Formula  Space group  Case  Method  Remark  Result
Co substituting for Al at the Σ3 (112)[1-10] symmetric tilt grain boundary in CsCl-type NiAl  -  one solute atom per 0.80 nm²  DFT-r2SCAN  not checked against measurements; may not be fully relaxed  Rice-Wang strengthening energy per solute atom (positive = strengthening, negative = embrittling), solute in its most stable site on either fracture surface 0.25 eV; change in ideal work of separation per area, solute in its most stable free-surface site on either side 0.05 J/m^2; energy to transfer the solute from a substitutional site in bulk NiAl to its most stable site on either fracture surface -0.04 eV
monoclinic ZrO2  -  H–Sc defect pair (H_i–Sc_Zr), charge 0, C1 symmetry, atom: the defect's H, with 1 O and 1 Sc as neighbours  DFT-r2SCAN  -  on-site force constant along the stiffest axis (all other atoms fixed) 40.4 eV/Å²; middle eigenvalue of the on-site force-constant matrix with all other atoms held fixed 3.00 eV/Å²; self-force constant along the softest principal axis with the rest of the lattice frozen 2.31 eV/Å²; H − D isotopic difference in harmonic zero-point vibrational energy (ZPVE) 88 meV
the reaction cyclo[CCCH2CH2CH(O)CHCH2CH2]* → cyclo[CCCH2CH2CCH(O)CH2CH2]* + H* on Ir(211)  -  -  harmonic transition-state theory on optB88-vdW//rev-vdW-DF2  the same calculation in rev-vdW-DF2 missed its lab check on barriers  log10 k_f(200 °C) in s⁻¹ 4.1; log10 k_f(300 °C) in s⁻¹ 5.7; log10 k_f(400 °C) in s⁻¹ 6.8; common logarithm of the rate constant of the back reaction in s⁻¹ per site, at 300 °C and unit coverages 5.1
the reaction CH3CH(CH)NC(CH3)NCH(CH3)CH3* → CH3CH(CH3)NC(CH3)N* + CH3CHCH* on Al/Co-terminated CoAl(110)  -  -  harmonic transition-state theory on rev-vdW-DF2  this method missed its lab check on barriers; the program warned about an electronic state  log10 k_f(200 °C) in s⁻¹ 5.7; log10 k_f(300 °C) in s⁻¹ 7.0; log10 k_f(400 °C) in s⁻¹ 8.0; common logarithm of the rate constant of the back reaction in s⁻¹ per site, at 300 °C and unit coverages -0.3
gas-phase reaction e + AuCl(NH3) → Au(NH3) + Cl⁺ + 2e  -  -  CCSD(T)//ωB97X-D3(BJ)  not checked against measurements  thermochemical onset at 0 K 17.26 eV
aqueous cleavage of the Si-O bond of Si((CH2)3NH2)(OH)2-OSiH3 (a cluster model of a low-k film or a silane's monolayer) by HF2⁻  -  3 further explicit waters, etchant at 1 mol/L, associative path  ωB97M-V/SMD//B3LYP-D4  this method missed its lab check  reactant complex (RC) electronic energy relative to infinitely separated reactants -89.9 kJ mol⁻¹; electronic energy of the Si–F bond-forming first transition state with respect to the separated reactants -56.6 kJ mol⁻¹; electronic energy change on forming the intermediate adduct from the isolated reactants -64.2 kJ mol⁻¹; ΔE(TS2, Si–O cleavage) relative to separated reactants -39.4 kJ mol⁻¹; electronic energy of the post-reaction complex with respect to the separated reactants -63.7 kJ mol⁻¹
amorphous phase of InGaZnO4 (270 K/ps quench)  -  In atom (bonded to 5 O; 2.63 Å from the defect) at an O vacancy (charge +2; the missing O was bonded to 2 In and 1 Ga; nearest metals Ga at 1.9 Å, In at 2.4 Å, In at 2.6 Å, Ga at 3.5 Å and Ga at 3.5 Å)  DFT-r2SCAN  not checked against measurements; a learned potential made the glass; without the cell's charged background, about 0.2 eV higher per unit of positive charge; with the core hole its sign may differ  initial-state In 1s core-level binding energy shift relative to the In average in the defect-free film 0.80 eV; initial-state indium 1s core-electron binding energy minus that of the same atom without the defect 0.47 eV
the reaction cyclo[C(CH2CH3)(SiI2)CHCHCHCH]* → (EtCp)* + SiI2* on Si-terminated NiSi2(111)  -  -  RPBE//rev-vdW-DF2  a reactant or product has no intact minimum  E_TS − E_IS, with the adsorbed reactant as initial state 0.62 eV
gas-phase dissociative ionization e⁻ + 4-CF3C6H4NH2 → C7H4F3 (SMILES FC(F)(F)c1cc[c]cc1) + NH2⁺ + 2 e⁻  -  parent molecule: 4-(trifluoromethyl)aniline  B2GP-PLYP-D3(BJ)//ωB97X-D3(BJ)  this method's mean absolute error is over its lab check's limit  thermochemical onset at 0 K 15.61 eV
amorphous multicomponent oxide with In, Ga and Zn cations in a mole ratio of 1:3:6  -  Ga atom (bonded to 4 O; to 5 O without the defect; 3.73 Å from the defect) at an O vacancy holding one H (charge +1; as H on metal; the missing O was bonded to 2 In, 1 Ga and 1 Zn; nearest metals In at 1.8 Å, Zn at 2.2 Å, Ga at 2.2 Å, In at 2.5 Å and Zn at 3.4 Å)  LAK on r2SCAN geometries  such values missed their lab check; a learned potential made the glass; includes a lasting rearrangement of the glass  gallium-71 quadrupolar coupling C_Q 26.5 MHz
amorphous In-Zn-O with In:Zn = 1:2  -  H atom (neighbours Zn at 1.55 Å (which has 3 O), In at 2.20 Å (5 O); nearest O at 2.35 and 2.44 Å) at interstitial H (charge -1; as H on metal; nearest metals Zn at 1.5 Å, In at 2.2 Å, Zn at 2.5 Å, In at 2.6 Å and Zn at 2.8 Å)  DFT-r2SCAN  such values missed their lab check, which had only other elements; a learned potential made the glass; usually not the lowest form at this charge; includes a lasting rearrangement of the glass  quadrupolar coupling C_Q(²H) 0.079 MHz; η (EFG) 0.12
gaseous IrF(NH2)  -  name: amidofluoroiridium  ωB97M-V//ωB97X-D3(BJ)  not checked against measurements  vertical detachment energy (VDE) of the anion 2.18 eV
HfZrO4  Pc  Mn on Hf's site, net spin 2 μB at charge +1 and 3 μB at charge 0  DFT-r2SCAN  the spin is unsure; may be a broken-symmetry spin state; this method missed its lab check  (+1/0) defect level above the top of the valence band 0.17 eV; (+1/0) defect level below the bottom of the conduction band 4.30 eV
amorphous SiOC (9 at.% C, no H, modeled as Si42C10O64)  -  reaction Si-C + H2 → Si-H + H-C of one molecule with one Si-C bond, at one 1.89 Å bond picked as typical, with the attacked Si bonded to 3 O and 1 C, and the leaving C to 4 Si at angles of 107°, 114° and 117° to the bond  rev-vdW-DF2 on r2SCAN+rVV10 geometries  not checked against measurements; the glass is a bond-switching model  energy of the molecular precursor state relative to the gas-phase molecule plus the empty glass -0.15 eV
aqueous Si(NH2)(OH)2-NHSiH3  -  before any attack on the bond shown by the dash  B3LYP-D4/C-PCM  -  silicon–nitrogen separation along the bond to the leaving group 1.712 Å
PH3⁺ + InH2 + 2e⁻ fragmentation channel of gas-phase InH2(PH3) under electron impact  -  -  r2SCAN-D4//ωB97X-D3(BJ)  not checked against measurements  thermochemical onset at 0 K 10.07 eV